InCrF6 in R-3, at 600 K by r2SCAN+U → upper cut-off frequency enclosing 50% of the integrated spectral thermal conductivity κ(ω) for 100 nm grains 62 cm-1, upper cut-off frequency enclosing 90% of the integrated spectral thermal conductivity κ(ω) for 100 nm grains 213 cm-1
In(TeO3)Cl in P21/c, No. 14, T = 600 K by r2SCAN+rVV10 → upper cut-off frequency enclosing 50% of the integrated spectral thermal conductivity κ(ω) for 100 nm grains 47 cm-1, upper cut-off frequency enclosing 90% of the integrated spectral thermal conductivity κ(ω) for 100 nm grains 184 cm-1
La3Au3Bi4 in I-43d, No. 220, T = 600 K by r2SCAN+rVV10 → upper cut-off frequency enclosing 50% of the integrated spectral thermal conductivity κ(ω) for 100 nm grains 29 cm-1, upper cut-off frequency enclosing 90% of the integrated spectral thermal conductivity κ(ω) for 100 nm grains 58 cm-1
Zr2Ni2InBi in I-42d, No. 122, T = 300 K by DFT-r2SCAN → upper cut-off frequency enclosing 50% of the integrated spectral thermal conductivity κ(ω) for 100 nm grains 73 cm-1, upper cut-off frequency enclosing 90% of the integrated spectral thermal conductivity κ(ω) for 100 nm grains 160 cm-1
Sr2MnHfSe5 in Cmc21, No. 36, T = 300 K by r2SCAN+rVV10 → upper cut-off frequency enclosing 50% of the integrated spectral thermal conductivity κ(ω) for 100 nm grains 42 cm-1, upper cut-off frequency enclosing 90% of the integrated spectral thermal conductivity κ(ω) for 100 nm grains 113 cm-1
ordered Ba0.8Ca0.2Te in R-3m, No. 166, T = 300 K by r2SCAN+rVV10 → upper cut-off frequency enclosing 50% of the integrated spectral thermal conductivity κ(ω) for 100 nm grains 53 cm-1, upper cut-off frequency enclosing 90% of the integrated spectral thermal conductivity κ(ω) for 100 nm grains 89 cm-1
Co3Cr4(PO4)6 in P-1, No. 2, T = 600 K by r2SCAN+U → upper cut-off frequency enclosing 50% of the integrated spectral thermal conductivity κ(ω) for 100 nm grains 77 cm-1, upper cut-off frequency enclosing 90% of the integrated spectral thermal conductivity κ(ω) for 100 nm grains 265 cm-1
Fe2(HPO3)3 in P63/m, No. 176, T = 300 K by r2SCAN+U → upper cut-off frequency enclosing 50% of the integrated spectral thermal conductivity κ(ω) for 100 nm grains 55 cm-1, upper cut-off frequency enclosing 90% of the integrated spectral thermal conductivity κ(ω) for 100 nm grains 162 cm-1
Sr3MnTiO7 in I4mm, No. 107, T = 600 K by r2SCAN+U → upper cut-off frequency enclosing 50% of the integrated spectral thermal conductivity κ(ω) for 100 nm grains 118 cm-1, upper cut-off frequency enclosing 90% of the integrated spectral thermal conductivity κ(ω) for 100 nm grains 394 cm-1
Mg3Al2Se6 in R3, No. 146, T = 600 K by r2SCAN+rVV10 → upper cut-off frequency enclosing 50% of the integrated spectral thermal conductivity κ(ω) for 100 nm grains 43 cm-1, upper cut-off frequency enclosing 90% of the integrated spectral thermal conductivity κ(ω) for 100 nm grains 120 cm-1
PbAs2O6 in P-31m, at 600 K by DFT-r2SCAN → upper cut-off frequency enclosing 50% of the integrated spectral thermal conductivity κ(ω) for 100 nm grains 170 cm-1, upper cut-off frequency enclosing 90% of the integrated spectral thermal conductivity κ(ω) for 100 nm grains 401 cm-1
YScTeO6 in P-31c, No. 163, T = 600 K by DFT-r2SCAN → upper cut-off frequency enclosing 50% of the integrated spectral thermal conductivity κ(ω) for 100 nm grains 80 cm-1, upper cut-off frequency enclosing 90% of the integrated spectral thermal conductivity κ(ω) for 100 nm grains 230 cm-1
CaMg6VO8 in P4/mmm, at 600 K by r2SCAN+U → upper cut-off frequency enclosing 50% of the integrated spectral thermal conductivity κ(ω) for 100 nm grains 139 cm-1, upper cut-off frequency enclosing 90% of the integrated spectral thermal conductivity κ(ω) for 100 nm grains 346 cm-1
half-Heusler ScRhTe, T = 600 K by DFT-r2SCAN → upper cut-off frequency enclosing 50% of the integrated spectral thermal conductivity κ(ω) for 100 nm grains 82 cm-1, upper cut-off frequency enclosing 90% of the integrated spectral thermal conductivity κ(ω) for 100 nm grains 131 cm-1
SrYCuSe2S in Cmcm, No. 63, T = 300 K by DFT-r2SCAN → upper cut-off frequency enclosing 50% of the integrated spectral thermal conductivity κ(ω) for 100 nm grains 57 cm-1, upper cut-off frequency enclosing 90% of the integrated spectral thermal conductivity κ(ω) for 100 nm grains 154 cm-1
Ba2MgO3 in C2/c, at 300 K by DFT-r2SCAN → upper cut-off frequency enclosing 50% of the integrated spectral thermal conductivity κ(ω) for 100 nm grains 53 cm-1, upper cut-off frequency enclosing 90% of the integrated spectral thermal conductivity κ(ω) for 100 nm grains 332 cm-1